Formula; Space group; System; Functional; Result
Fe2Co4InSi; R-3m, #166; (0001) plane strained biaxially by +1%; MACE-MPA-0 (machine-learned potential); volume 12.3 Å³ per atom
HfZrO4; P-4m2; at 3 GPa; GW (G₀W₀@PBEsol); calculated smallest direct gap 6.129 eV